Computed values

Compound  Symmetry  Case  Functional  Remark  Result
Nb(CH3O)5* + H* -> Nb(CH3O)4* + CH3OH* step on the Si-terminated NbSi2(10-12) slab  -  -  harmonic transition-state theory on rev-vdW-DF2  this method missed its lab check on barriers; the barrier may be far too high, as the path may not begin at the reactant's lowest pose  log10 of the forward reaction rate per site in s⁻¹ at unit coverages and 200 °C -0.5; log10 of the forward reaction rate per site in s⁻¹ at unit coverages and 300 °C 2.1; log10 of the forward reaction rate per site in s⁻¹ at unit coverages and 400 °C 3.9; log10 kb (s⁻¹ per site, unit coverages) at 300 °C 8.7
diamond cubic Si  Fd-3m  As on Si's site next to interstitial F, in its lowest form at each charge  DFT-HSE06  the pair may not be bound  (2+/0) CTL above the VBM 0.26 eV; dε(+2/0)/dP, referenced to the VBM -20 meV/GPa; pressure dependence of the (+2/0) level depth below EC, d(EC − ET)/dP 2 meV/GPa
amorphous indium zinc oxide (In:Zn = 1:5 in atomic ratio) with interstitial hydrogen  -  structure 4, 150 atoms per cell  HISS  a learned potential made the glass; the activation energy is too high, to judge by measurements  long-range Em from the lowest-energy site in the +1 charge state 1.23 eV
clean Ru(0001)  -  reaction Hf(NMe2)4 → C8H23HfN4* + H* (by C-H scission; Hf(NMe2)4 = tetrakis(dimethylamido)hafnium) at a full inhibitor layer of diethyl sulfide (bound by Et2S → C2H5S* + C2H5*; 2.5 per nm²), less one molecule per cell,, at a gas pressure of 10 Pa, in a 1.57 nm² simulation cell  transition-state theory on optB88-vdW//r²SCAN+rVV10  not checked against measurements; assumes that the H is carried off; no path to this product was searched; the inhibitors move aside, over an unknown barrier; with estimated vibrations  common logarithm of the net per-site reaction rate in s⁻¹ at 150 °C, competition from other reactions ignored 1.5; common logarithm of the net per-site reaction rate in s⁻¹ at 250 °C, competition from other reactions ignored 0.1; common logarithm of the net per-site reaction rate in s⁻¹ at 350 °C, competition from other reactions ignored -1.0
InGaZnO4  P2/m  W on In's site, Ga and Zn ordered in rows, charge +3, on the In site with 6 O at 2.15 to 2.21 Å, atom: O with 1 W at 1.87 Å, 1 Zn at 2.15 Å and 2 In at 2.30 to 2.48 Å, 1.9 Å from the defect  HSE06 ΔSCF on r²SCAN geometries  such values missed their lab check  O 1s core-level shift relative to the same site in the perfect crystal 1.68 eV; O 1s binding energy minus its site-averaged value in the defect-free lattice 1.44 eV
As2Se3  C2/m, monoclinic  interstitial N (N_i), atoms exchanged with reservoirs of the pure elements  r²SCAN+rVV10 with HSE06 band edges  a lower state may be missing; not checked against measurements  defect formation energy E^f for a mid-gap Fermi level 1.82 eV; most stable charge state with the Fermi level at midgap -1 e
amorphous In-Ga oxide (In:Ga = 3:1)  -  Ga atom (neighbours O at 1.79, 1.86 and 1.87 Å; H at 1.61 Å; nearest metal In at 2.99 Å; 1.61 Å from the defect) at an O vacancy holding two H (charge +2; as one H on metal and a hydroxyl; the missing O was bonded to 1 In and 2 Ga; nearest metals In at 1.8 Å, Ga at 1.8 Å, Ga at 2.7 Å, Ga at 2.9 Å and Ga at 3.5 Å)  HSE06 on r²SCAN geometries  such values missed their lab check; a learned potential made the glass  ⁷¹Ga QCC (C_Q) -16.7 MHz; ηQ 0.43
vacancy-compensated Al-doped Pca2₁ HfO2, Al on 6.25% of cation sites and vacancies on 1.56% of O sites  -  biaxially strained (-1%) (001) film, single Hf30Al2O63 SQS, coherent polarization reversal, O-crossing path through Pbcm (cation planes traversed)  r²SCAN+rVV10  -  volume per cation site at the transition state 31.89 Å³; calculated energy gap (at the transition state) 3.98 eV
4H-SiC  P63mc, hexagonal  substitutional Ru impurity at the Si site (Ru_Si), 4H polytype, hexagonal Si site, neutral charge state, defect concentration 1 × 10²⁰ cm⁻³, orientationally averaged  HSE06 (partly with r²SCAN force constants) + T-matrix and Boltzmann transport  the same calculation in r2SCAN missed its lab check; from a small supercell, whose images affect the defect strongly  phonon thermal conductivity at 200 K 282 W/(m K); phonon thermal conductivity at 400 K 139 W/(m K); phonon thermal conductivity at 600 K 96.4 W/(m K)
amorphous In-Ga-Zn oxide (In:Ga:Zn = 1:1:2)  -  Ga atom (with a share of the trapped electrons; neighbours O at 1.87, 1.87, 2.16 and 2.34 Å; nearest metal Ga at 2.68 Å; 1.59 Å from the defect) at an O vacancy (charge 0; the missing O was bonded to 2 Ga and 1 Zn; nearest metals Ga at 1.6 Å, Ga at 1.6 Å, Zn at 2.4 Å, Zn at 3.2 Å and Zn at 3.6 Å)  DFT-r2SCAN  a learned potential made the glass  additional s electron count in the atom's sphere compared with its defect-free value 0.09
α-cristobalite SiO2(101) with 4.9 NH2 per nm²  -  reaction N-H* + Zr(NMe2)4 → N-Zr(NMe2)3* + HNMe2 (first ligand exchange), 1.63 nm² cell  RPBE//r²SCAN+rVV10  not checked against measurements; the surface is metastable, as it has a lower form  E_ads of the unreacted molecule (negative = bound) 0.66 eV; reaction energy after desorption of the gaseous product, relative to the separated reactants 0.40 eV; reaction energy ΔE, separated reactants → separated products, at the most favorable site found 0.31 eV; reaction energy ΔE, separated reactants → adsorbed products (before desorption) 0.51 eV; E_des (product) -0.10 eV
isolated neutral Ti–Tl diatomic system  -  lowest electronic state identified  scalar-relativistic r²SCAN  -  energy of the next electron configuration found above the lowest at 1.3 Å separation 0.58 eV; energy of the next electron configuration found above the lowest at 1.4 Å separation 0.62 eV; energy of the next electron configuration found above the lowest at 1.5 Å separation 0.33 eV; energy of the next electron configuration found above the lowest at 1.6 Å separation 0.02 eV; energy of the next electron configuration found above the lowest at 1.8 Å separation 0.07 eV; energy of the next electron configuration found above the lowest at 2 Å separation 0.33 eV
gas-phase reaction Ga(NEtMe)3 → Ga(NHMe)(NEtMe)2 + C2H4  -  -  r²SCAN-D4//PBE0-D3(BJ)  not checked against measurements  298 K reaction enthalpy 83.0 kJ mol⁻¹
a free-standing (-111) film of 6 cation layers cut from monoclinic (P21/c) HfO2  -  2×1 cell, bare, doped with 1 Si for Hf per 87 Å² cell, dopants in the second cation layer  one-shot HSE06 on r²SCAN+rVV10 orbitals and geometries  not checked against measurements; the k-mesh can miss a band edge  E_vac − E_VBM at the surface closest to the dopants 7.55 eV; energy from the valence band maximum to the vacuum level at the far face 7.60 eV; E_vac − E_CBM at the surface near the dopants 2.12 eV; far-side electron affinity 2.18 eV; calculated energy gap (counting any surface states) 5.43 eV
substitutional Mg on the Al site at the 180° domain wall lying in the (21-30) plane of wurtzite AlN  -  IDB* with kinks every 2½ cells, wall stepping by motion of these kinks, -2% biaxial strain perpendicular to the polar axis, charge state -1, one defect per 81 Å² of wall area  LDA on r²SCAN+rVV10 geometries  not checked against measurements; uncorrected for its images' field, which can attract the wall  abs(ΔE) between the two domains 0.000 eV
CHOH(ads) → CH(ads) + OH(ads) on NiSi2(111) with Si termination  -  -  harmonic transition-state theory on rev-vdW-DF2  this method missed its lab check on barriers  log10 k_fwd (s⁻¹) at 200 °C 5.9; log10 k_fwd (s⁻¹) at 300 °C 7.0; log10 k_fwd (s⁻¹) at 400 °C 7.8; log10 kb (s⁻¹ per site, unit coverages) at 300 °C -4.3
amorphous TiO2 with 4.1 OH/nm²  -  H2 adsorbed on a full inhibitor layer of acetic acid (bound by AcOH + OH* → C2H3O2* + H2O; 4.1 per nm²), at a gas pressure of 10 Pa, in a 1.46 nm² simulation cell  transition-state theory on HSE06-D3(BJ)//r²SCAN+rVV10  r2SCAN+rVV10 missed its lab check on layers' densities and losses; one patch of a glass that a learned potential made  log10 of the fractional coverage of physisorbed or chemisorbed intact molecules in equilibrium with the gas at 250 °C, not counting reactions -7.7
wurtzite ZnO with 75% Mg on the cation sublattice  -  cell relaxed to zero stress, single Mg36Zn12O48 SQS, all units switched together via the layered hexagonal phase  DFT-PBEsol  the same calculation in r2SCAN+rVV10 missed its lab check; real films switch at far lower fields  theoretical intrinsic coercivity from the steepest slope of the polarization-reversal path, forward 11.2 MV/cm; intrinsic Ec from the steepest slope of the path (backward) 11.3 MV/cm
COOH on Rh(211)  -  -  rev-vdW-DF2  this method missed its lab check  formation energy w.r.t. H2O(g) + CH4(g) + H2(g) 0.97 eV
amorphous-phase In2O3  -  In atom (neighbours O at 2.05, 2.14, 2.15, 2.35 and 2.55 Å; H at 1.84 Å; nearest metal In at 3.18 Å; 1.84 Å from the defect) at interstitial H (charge -1; as H on metal; nearest metals In at 1.8 Å, In at 2.0 Å, In at 2.8 Å, In at 3.2 Å and In at 3.3 Å)  LAK on r²SCAN geometries  such values missed their lab check, which had only other elements; a learned potential made the glass; usually not the lowest form at this charge; the sign means little, as η is near 1  ¹¹⁵In quadrupolar coupling constant C_Q 266 MHz; ηQ 0.98
gaseous C2F2  -  name: difluoroacetylene  binary-encounter-Bethe (BEB) theory on Hartree-Fock orbitals with an ωB97M-V threshold  not checked against measurements  incident electron energy at maximum ionization cross section 100 eV
Sc-substituted β-Ga2O3 (C2/m, Sc on Ga sites, Sc/(Sc+Ga) = 8.33 at.%, 3.2×10²¹ cm⁻³)  -  ordered neutral dopants, site CN = 6 (O neighbors), undoped-host lattice (r2SCAN), w/o SOC  DFT-r2SCAN  not checked against measurements  host-core-aligned shift of the valence band maximum (VBM) with doping -0.042 eV; VBM spectral weight 97 %; projection of the VBM state onto Sc 0.3 %; change in CBM energy due to doping, with the host atom cores as reference 0.273 eV; spectral weight retained by the conduction band edge 93 %; Sc contribution to the conduction band minimum 1.5 %
single Cu adatom on the Cu(100) surface  -  no chemical reaction with the support  RPBE  the same calculation in r2SCAN+rVV10 missed its lab check  adatom binding energy Eb, free-atom reference (positive = bound) 2.49 eV
amorphous Al2O3 with 7.2 OH groups/nm²  -  surface Al atom (bonded to 5 O, and to O of the adsorbate; 3.4 Å below the adsorbate-free surface's top heavy atom) beside intact adsorbed H2O, surface coverage 0.90 nm⁻²  PBEsol ΔSCF on r²SCAN+rVV10 geometries  one small patch, and a learned potential made the glass; the surface is metastable, as it has a lower form; its calibration, in a metal, may not carry over  Al 2p3/2 BE (vs. E_vac of the adsorbate-free surface, one-point calibration to experiment) 79.00 eV